DFT (PBEsol) gives rhombohedral NaAg₃ZrSe₃S in R3m, no. 160 an enthalpy of formation of -0.70 eV/atom.